Calculations on HfZrSi2O8 in C222 (+1% uniaxial strain along [100]) with PET-OMAD-S (machine-learned potential) yield an elastic strain energy of 0.624 meV atom⁻¹ and a uniaxial stress σ (positive in tension) of 1.810 GPa.

With MACE-MPA-0 (machine-learned potential), we obtain for Hf2N4TiV in P2/m, No. 10 (-0.8% biaxial strain in the (001) plane) an elastic strain energy of 1.641 meV atom⁻¹ and an average of the two in-plane principal stresses (tension taken as positive) of -3.155 GPa.

With GGA-PBEsol, we obtain for a sheet of CdSn3O4 (+2% uniaxial strain in its plane, at right angles to a shortest lattice vector) an elastic strain energy of 2.629 meV atom⁻¹ and a 2D uniaxial stress σ (positive in tension) of 1.219 N/m.

Calculations on MgO2Zn in P3m1, No. 156 (+3% biaxial strain in the (0001) plane) with GGA-PBE yield an elastic strain energy of 12.36 meV atom⁻¹ and an average of the two in-plane principal stresses (tension taken as positive) of 5.046 GPa.

With PET-OMat-S (machine-learned potential), we obtain for Ag3Ca2Ga3 in Pm, No. 6 (+3% biaxial strain in the (010) plane) an elastic strain energy of 8.137 meV atom⁻¹ and an average of the two in-plane principal stresses (tension taken as positive) of 1.959 GPa.

Calculations on Al2NP in P3m1 (-1% biaxial strain in the (0001) plane) with SevenNet-l3i5 (machine-learned potential) yield an elastic strain energy of 1.945 meV atom⁻¹ and an average of the two in-plane principal stresses (tension taken as positive) of -2.159 GPa.

With GGA-PBE, we obtain for NaYC2O6 in C2 (+0.8% uniaxial strain along [100]) an elastic strain energy of 0.134 meV atom⁻¹ and a uniaxial stress σ (positive in tension) of 0.664 GPa.

Calculations on ClCsO3 in R3m, No. 160 (+1.5% biaxial strain in the (11-20) plane, other dimensions held) with GGA-PBE yield an elastic strain energy of 0.145 meV atom⁻¹ and an average of the two in-plane principal stresses (tension taken as positive) of 0.363 GPa.

With MACE-MPA-0 (machine-learned potential), we obtain for Na2Te4Zn3 in P-43m, No. 215 (+1% biaxial strain in the (111) plane) an elastic strain energy of 0.808 meV atom⁻¹ and an average of the two in-plane principal stresses (tension taken as positive) of 0.400 GPa.

With MACE-MPA-0+D3(BJ) (machine-learned potential), we obtain for InGaO3 in R32 (+3% shear strain between [0001] and [1-100]) an elastic strain energy of 2.210 meV atom⁻¹ and a shear stress component of 2.067 GPa.

With GGA-PBEsol, we obtain for Li2O7W2 in P-1, No. 2 (+1% biaxial strain in the (001) plane) an elastic strain energy of 0.598 meV atom⁻¹ and an average of the two in-plane principal stresses (tension taken as positive) of 1.196 GPa.

With CHGNet 0.3.0 (machine-learned potential), we obtain for B2CoFe in Pmn21, No. 31 (+1.5% uniaxial strain along [010]) an elastic strain energy of 0.774 meV atom⁻¹ and a uniaxial stress σ (positive in tension) of 2.048 GPa.

Calculations on HfN2W in P-3m1, No. 164 (+1% biaxial strain in the (10-10) plane) with SevenNet-l3i5 (machine-learned potential) yield an elastic strain energy of 3.805 meV atom⁻¹ and an average of the two in-plane principal stresses (tension taken as positive) of 5.478 GPa.

With GFN1-xTB (tight binding), we obtain for Bi6Se5Te in P3m1, No. 156 (-0.5% biaxial strain in the (0001) plane) an elastic strain energy of 0.302 meV atom⁻¹ and an average of the two in-plane principal stresses (tension taken as positive) of -0.338 GPa.

Calculations on FeMnNi2 in Pmmm, No. 47 (+2.4% shear strain between [010] and [001]) with PET-OMat-S (machine-learned potential) (remark: not the ground state; doubtful: it relaxed to a cell whose proportions differ from the given one's by over 8%) yield an elastic strain energy of 2.227 meV atom⁻¹ and a shear stress component of 2.512 GPa.

With r²SCAN, we obtain for Cd3SeTe2 in P3m1, No. 156 (+2% uniaxial strain along [0001]) an elastic strain energy of 2.218 meV atom⁻¹ and a uniaxial stress σ (positive in tension) of 1.152 GPa.